Simulation summary

an O vacancy near the interface of orthorhombic Hf0.5Zr0.5O2(100) on amorphous Al2O3, 4.6 Å into the orthorhombic Hf0.5Zr0.5O2 from interface 2, at a site bonded to 1 Hf + 2 Zr by HISS (remark: one site in one model; the same calculation in HSE06 missed its lab check) -> ε(+2/+1) above the valence band of orthorhombic-phase Hf0.5Zr0.5O2 4.18 eV, ε(+1/0) above the valence band of orthorhombic-phase Hf0.5Zr0.5O2 4.74 eV, ε(0/-2) above the valence band of orthorhombic-phase Hf0.5Zr0.5O2 5.91 eV